DFT results

NaInSi2O6 pyroxene by Boltzmann equation in the hybrid HSE06 → proportion of lattice thermal conductivity due to interband phonon tunnelling at 300 K (Boltzmann transport, HSE06) 11.97 %, max/min LTC anisotropy at 300 K (DFT-HSE06 + BTE) 2.00, lowest principal lattice thermal conductivity κ_lat at T = 300 K with the HSE06 hybrid functional 3.01 W/m-K, mode-averaged relative phonon linewidth ⟨Γ/ω⟩ (HSE06 + BTE, 300 K) 2.57 %, average κ_L at 300 K (HSE06, BTE) 4.10 W/m-K
MgCdZn2S4 (I-42m) by Boltzmann equation in the hybrid HSE06 → proportion of lattice thermal conductivity due to interband phonon tunnelling at 300 K (Boltzmann transport, HSE06) 0.91 %, max/min LTC anisotropy at 300 K (DFT-HSE06 + BTE) 1.04, HSE06-BTE phonon thermal conductivity at 300 K, minimised over all directions 11.51 W/m-K, mode-averaged relative phonon linewidth ⟨Γ/ω⟩ (HSE06 + BTE, 300 K) 1.33 %, HSE06 lattice thermal conductivity κ_lat at 300 K, averaged over x, y and z 11.8 W/m-K
ilmenite-type potassium metaantimonate by Boltzmann equation in the hybrid HSE06 → proportion of lattice thermal conductivity due to interband phonon tunnelling at 300 K (Boltzmann transport, HSE06) 3.16 %, max/min LTC anisotropy at 300 K (DFT-HSE06 + BTE) 3.50, HSE06-BTE phonon thermal conductivity at 300 K, minimised over all directions 2.38 W/m-K, mode-averaged relative phonon linewidth ⟨Γ/ω⟩ (HSE06 + BTE, 300 K) 1.67 %, HSE06 lattice thermal conductivity κ_lat at 300 K, averaged over x, y and z 6.36 W/m-K
iron(III) niobate (C2/m) by Boltzmann equation in the hybrid HSE06 → proportion of lattice thermal conductivity due to interband phonon tunnelling at 300 K (Boltzmann transport, HSE06) 6.29 %, mode-averaged relative phonon linewidth ⟨Γ/ω⟩ (HSE06 + BTE, 300 K) 2.44 %
AgMgInSe3 (Cm) by Boltzmann equation in the hybrid HSE06 → proportion of lattice thermal conductivity due to interband phonon tunnelling at 300 K (Boltzmann transport, HSE06) 3.55 %, HSE06 anisotropy ratio (max/min) of the lattice thermal conductivity at 300 K 1.28, lowest principal lattice thermal conductivity κ_lat at T = 300 K with the HSE06 hybrid functional 1.75 W/m-K, mean relative phonon linewidth at 300 K (HSE06) 3.4 %, average κ_L at 300 K (HSE06, BTE) 1.96 W/m-K
ScAsTe (Pnma) by Boltzmann equation in the hybrid HSE06 → proportion of lattice thermal conductivity due to interband phonon tunnelling at 300 K (Boltzmann transport, HSE06) 3.23 %, max/min LTC anisotropy at 300 K (DFT-HSE06 + BTE) 1.59, lowest principal lattice thermal conductivity κ_lat at T = 300 K with the HSE06 hybrid functional 4.07 W/m-K, mode-averaged relative phonon linewidth ⟨Γ/ω⟩ (HSE06 + BTE, 300 K) 0.98 %, average κ_L at 300 K (HSE06, BTE) 5.13 W/m-K
CuGa3As2Se2 (P-4m2) by Boltzmann equation in the hybrid HSE06 → proportion of lattice thermal conductivity due to interband phonon tunnelling at 300 K (Boltzmann transport, HSE06) 1.00 %, max/min LTC anisotropy at 300 K (DFT-HSE06 + BTE) 1.89, HSE06-BTE phonon thermal conductivity at 300 K, minimised over all directions 6.08 W/m-K, mode-averaged relative phonon linewidth ⟨Γ/ω⟩ (HSE06 + BTE, 300 K) 1.23 %, HSE06 lattice thermal conductivity κ_lat at 300 K, averaged over x, y and z 9.7 W/m-K
YMoN3 (C2/c) by Boltzmann equation in the hybrid HSE06 → proportion of lattice thermal conductivity due to interband phonon tunnelling at 300 K (Boltzmann transport, HSE06) 5.00 %, max/min LTC anisotropy at 300 K (DFT-HSE06 + BTE) 1.93, HSE06-BTE phonon thermal conductivity at 300 K, minimised over all directions 5.06 W/m-K, mean relative phonon linewidth at 300 K (HSE06) 1.7 %, HSE06 lattice thermal conductivity κ_lat at 300 K, averaged over x, y and z 7.01 W/m-K
Lu2TeO6 (P42/mnm) by Boltzmann equation in the hybrid HSE06 → proportion of lattice thermal conductivity due to interband phonon tunnelling at 300 K (Boltzmann transport, HSE06) 1.96 %, max/min LTC anisotropy at 300 K (DFT-HSE06 + BTE) 1.07, lowest principal lattice thermal conductivity κ_lat at T = 300 K with the HSE06 hybrid functional 13.89 W/m-K, mode-averaged relative phonon linewidth ⟨Γ/ω⟩ (HSE06 + BTE, 300 K) 1.21 %, average κ_L at 300 K (HSE06, BTE) 14.54 W/m-K
Ni3TeO6 (R3) by Boltzmann equation in the hybrid HSE06 → proportion of lattice thermal conductivity due to interband phonon tunnelling at 300 K (Boltzmann transport, HSE06) 1.68 %, mode-averaged relative phonon linewidth ⟨Γ/ω⟩ (HSE06 + BTE, 300 K) 1.32 %
Pr2TiO5 (Pnma) by Boltzmann equation in the hybrid HSE06 → proportion of lattice thermal conductivity due to interband phonon tunnelling at 300 K (Boltzmann transport, HSE06) 10.40 %, max/min LTC anisotropy at 300 K (DFT-HSE06 + BTE) 2.16, HSE06-BTE phonon thermal conductivity at 300 K, minimised over all directions 3.46 W/m-K, mode-averaged relative phonon linewidth ⟨Γ/ω⟩ (HSE06 + BTE, 300 K) 2.81 %, HSE06 lattice thermal conductivity κ_lat at 300 K, averaged over x, y and z 4.97 W/m-K
Cs4IrO4 (C2/m) by Boltzmann equation in the hybrid HSE06 → proportion of lattice thermal conductivity due to interband phonon tunnelling at 300 K (Boltzmann transport, HSE06) 20.00 %, mode-averaged relative phonon linewidth ⟨Γ/ω⟩ (HSE06 + BTE, 300 K) 6.30 %